Computed values

[r2SCAN+rVV10 with HSE06 band edges] KCl(100) (Fm-3m)/CdZnTe2(100) (P-4m2) [zincblende (110)] heterointerface, fit 2: VBM of KCl relative to CdZnTe2 = -3.05 eV, CBM of KCl relative to CdZnTe2 = 2.01 eV
[r2SCAN+rVV10 with HSE06 band edges] LiBr(100) (Fm-3m)/Te(10-10) (P3121) heterointerface: VBM of LiBr relative to Te = -2.52 eV, CBM of LiBr relative to Te = 3.21 eV